Computed values

| formula | case | theory | remark | Bader charge of the reacting Hf atom at the transition state [e] | Bader charge of the reacting F atom at the transition state [e] |
|---|---|---|---|---|---|
| monoclinic HfO2(-111) after chlorination, carrying 2.3 terminal Cl/nm² and 6.9 bridging Cl/nm² | etch step *HfCl3 + *O + HF(g) + H2O(g) → *HfCl3-F + *O-H + H2O(g) (HF splitting its H-F bond over HfCl3 and O, with H2O as the proton's relay), 1.31 nm² surface cell | r²SCAN+rVV10 | includes the strain of a crowded layer; the saddle covers only a later part of the step | 2.69 | -0.74 |